With LAK on r2SCAN geometries, we obtain for glassy InGaZnO<sub>4</sub> (defects: none) (remark: such values missed their lab check; a learned potential made the glass) a mean size of the quadrupole coupling C_Q of ⁶⁷Zn (highest of 8 quenched samples) of 24.5 MHz, a scatter (1σ) of the mean size of the quadrupole coupling C_Q of ⁶⁷Zn (over 8 quenched samples) of 1.5 MHz, a mean size of the quadrupole coupling C_Q of ⁷¹Ga (mean over 8 quenched samples) of 16.2 MHz, a mean size of the quadrupole coupling C_Q of ⁷¹Ga (lowest of 8 quenched samples) of 14.4 MHz, a mean size of the quadrupole coupling C_Q of ⁷¹Ga (highest of 8 quenched samples) of 18.0 MHz and a scatter (1σ) of the mean size of the quadrupole coupling C_Q of ⁷¹Ga (over 8 quenched samples) of 1.1 MHz.